Al(EtCp) adsorbed on Al-terminated NiAl(100) by optB88-vdW//rev-vdW-DF2 (remark: the same calculation in rev-vdW-DF2 missed its lab check on binding energies; an adsorbate's ring lies on the surface, and has nearly left its metal) → Gibbs free energy change on adsorption (harmonic) at 200 °C and 10 Pa -1.24 eV, Gibbs free energy change on adsorption (harmonic) at 300 °C and 10 Pa -0.92 eV, Gibbs free energy change on adsorption (harmonic) at 400 °C and 10 Pa -0.61 eV